Calculated properties

Al(C2H5)2(hfac) adsorbed on Al-terminated θ-CuAl2(001) (hfac: hexafluoroacetylacetonate) was studied in optB88-vdW//rev-vdW-DF2 (remark: the same calculation in rev-vdW-DF2 missed its lab check on binding energies), where its harmonic free energy of adsorption at 10 Pa and 200 °C equals -1.25 eV, its harmonic free energy of adsorption at 10 Pa and 300 °C equals -0.91 eV and its harmonic free energy of adsorption at 10 Pa and 400 °C equals -0.58 eV.